compound & space group & system & method & remark & net moment [μB/atom] \\
\hline
VBr2Cl & Ama2, no. 40 & with the lattice vectors of TiBr2Cl & r2SCAN & - & 0.50 \\
VSe2 & P-3m1, no. 164 & ferromagnetic configuration & HSE06+D3(BJ) & doubtful & 0.41 \\
Fe5Ir4 & I4/mmm & +3.6% shear strain between [110] and [001] & LDA & not the ground state & 0.67 \\
Cr4GeC2As & P-6m2 & - & PBEsol & doubtful: the cells may be in different spin or electronic states, so their differences needn't come from the stated change & 0.01 \\
TaMoCo5Pt & P4/mmm, no. 123 & with the lattice vectors of TaMoCo5Ni & LDA & - & 0.00 \\
AgNiI4 & C2, no. 5 & [010]–[100] shear strain: +1.5% & LDA & - & 0.00 \\
MnFe2Co4Ni2 & P3m1, no. 156 & with the lattice vectors of MnFe2Co4Pd2 & r2SCAN & - & 2.01 \\
ZrVSe4 & P2/m, no. 10 & - & PBEsol+SOC & - & 0.19 \\
MnRe2O8 & P-3m1, no. 164 & under biaxial strain of +0.5% in the (0001) plane & OFR2 & not the ground state & 0.45 \\
CoNi8 & I4/mmm, no. 139 & - & OFR2 & - & 0.77 \\
D019 Fe3Ga & - & under biaxial strain of -1.5% in the (0001) plane & GAM & - & 1.90 \\
TaMoFe4 & P-3m1, no. 164 & biaxially strained by +2.4% in the (0001) plane, cell otherwise fixed & PBEsol & doubtful & 0.54 \\